optB88-vdW//rev-vdW-DF2 run on elementary step NH₃(ad) → NH₂(ad) + H(ad) on acac-modified Mo(110) (ligand density 1.7 nm⁻²), 1.75 nm² cell, acac: acetylacetonate (remark: the same calculation in rev-vdW-DF2 missed its lab check on clean surfaces' barriers; the search may have missed a lower arrangement of the layer) finished: activation energy from the adsorbed reactant = 0.83 eV, E_TS − E(separately adsorbed products) = 1.88 eV
RPBE//rev-vdW-DF2 run on SiH₂Br₂(a) → SiHBr₂(a) + H(a) step on the C49-TiSi₂(021) slab terminated by Si (bulk cell with a < c < b) (remark: the path may rise further; only an estimate, as no saddle converged; the reactant is unbound in this method, so this means little) finished: activation energy from the adsorbed reactant = 0.69 eV